bismuth indium sulfide (Bi3InS6) (Cmc21, orthorhombic), (110) surface, S-terminated, with Bi beneath, from the bulk band edges / r²SCAN+rVV10 / ionisation energy 6.16 eV
Ba3GdInS6 (R-3c), (10-11) surface, ending in half a plane of In over S, from the bulk band edges / r²SCAN+rVV10 / ionisation energy 5.86 eV
Ba6SnNb4O18 (R-3m), (10-17) surface, ending in BaO over O, BaO, BaO and Ba, from the bulk band edges / HSE / ionisation energy 5.30 eV
monticellite (CaMgSiO4) (Pnma, orthorhombic), (110) surface, SiO-terminated, with 2 O and O beneath, from the bulk band edges / r²SCAN / ionisation energy 6.94 eV
barium manganese phosphide (BaMn2P2) (I4/mmm, tetragonal), (001) surface, terminated by half a plane of Ba, with P beneath, from the bulk band edges / r²SCAN (remark: The ionisation energy lies outside the usual range, so it may be wrong) / ionisation energy 1.14 eV
Cu3VTeS3 (0001) (R3m, rhombohedral), V-terminated, with Te beneath, from the bulk band edges / r²SCAN / ionisation energy 4.26 eV
gadolinium niobium oxide (Gd3NbO7) (Cmcm, orthorhombic), (001) surface, terminated by 2 O, with GdNb beneath, from the bulk band edges / r²SCAN / ionisation energy 5.18 eV
AlGeO3 (P-31m), (11-20) surface, ending in 2 O over O, from the bulk band edges / HSE / ionisation energy 9.16 eV